Simulation summary

With hybrid DFT (HSE06), we obtain for Mg₂SnO₄ (Pbam) a smallest HSE06 direct gap between the first and second conduction bands near the band edge (up to 5 eV) of 2.06 eV.

Calculations on the (100) surface of ZrZn (Pm-3m) with DFT (r2SCAN) yield a surface energy γ of 2.0 J/m2.

With DFT (r2SCAN), we obtain for HfZr₃O (R-3) a bulk modulus B_0 of 132 GPa.

With DFT (r2SCAN), we obtain for Nd₆InSi₂ (Immm) a V/N of 29 Å³/atom.

With r2SCAN+U, we obtain for MnTi₇Si₈O₂₈ (P1) a V/N of 11 Å³/atom.

With DFT (r2SCAN), we obtain for W₅Si₃ (I4/mcm) a ρ of 14.60 g/cm3, an energy relative to competing phases of 21 meV/atom, a cohesion energy of 6.89 eV per atom and a density of states at the Fermi level of 0.46 per eV per atom. Experiment gives it a density of 14.523 g/cm³ (tetragonal).

Calculations on Ag₁₆Hg₇RuSi₈O₃₂ (P1) with hybrid DFT (HSE06) yield a calculated electronic band gap of 0.0 eV.

Calculations on BaTa2O6 (Pbam) (ion: Cu, by: interstitial, directions: 1) with HSE06 (on a learned potential's structures, which DFT didn't relax again where its forces were small, with any size correction from that potential's own relaxations, and in HSE06's lattice) yield a HSE06-calculated migration energy E_m of Cu_i along the easiest route of 0.456 eV.

Calculations on Mo₂Ir₂PtB₅ (Imm2) with RPBE yield an E_ads(N) from RPBE of -0.30 eV.

With DFT (r2SCAN), we obtain for K6Zn4O6(O2) (P-1) a magnetization M of 0.0 μB/atom.

Calculations on Zr₆C₅(131) (C2/m) with DFT (r2SCAN) yield a surface energy γ of 1.8 J/m2.

Calculations on Mg₃Ag₂(110) (I4/mmm) with DFT (r2SCAN) yield a surface energy γ of 0.9 J/m2.

With hybrid DFT (HSE06), we obtain for LiHgAsO₄ (Cmcm) a calculated electronic band gap of 2.7 eV.

Calculations on Y at the Ti position in Zr₂TiO₆ (P4₂/mnm) with the study of a defect (r2SCAN, against HSE06's band edges, with one trapped carrier's self-interaction removed) yield a defect formation energy at mid-gap under the most favorable growth conditions of 0.71 eV.

Calculations on La₃AuN (Pnma) with DFT (r2SCAN) yield a bulk modulus B_0 of 75 GPa.

Calculations on Mg₂Mn₃O₈ (C2/m) with DFT (r2SCAN) yield a formation energy from the elements of -2.4 eV per atom.

Calculations on Ge at the O position in CdGaON (Pca2₁) with the study of a defect (r2SCAN, along one configuration coordinate) yield a defect luminescence FWHM at 300 K of 0.47 eV and a total Huang-Rhys (HR) factor of the defect centre of 18.0.

With HSE06+D3, we obtain for Ga₃SiCN₃ (Pm) a V/N of 11 Å³/atom.

Calculations on monoclinic double perovskite Sr₂YNbO₆ with DFT (r2SCAN) yield a magnetization M of 0.0 μB/atom.

With DFT (r2SCAN), we obtain for Sc2MnNi3 (R-3m) a ρ of 6.26 g/cm3, an energy relative to competing phases of -13 meV/atom, a cohesion energy of 4.64 eV per atom and a density of states at the Fermi level of 0.73 per eV per atom.

Calculations on antisite Sn on the As sublattice in BeSnAsP (Cc) with the study of a defect (r2SCAN, against HSE06's band edges) yield a defect formation energy at mid-gap under the most favorable growth conditions of 1.33 eV.

Calculations on KRhCd₃ (Imma) with r2SCAN+rVV10 yield a formation energy from the elements of -0.1 eV per atom.

With r2SCAN's bands and phonons, by Fröhlich's formula, we obtain for chalcopyrite MgSnP₂ a larger of the electron and hole Fröhlich coupling constants, using r2SCAN phonons of 0.4.

Calculations on Sr₂ReN₃(11-1) (C2/c) with DFT (r2SCAN) yield a surface energy γ of 0.8 J/m2.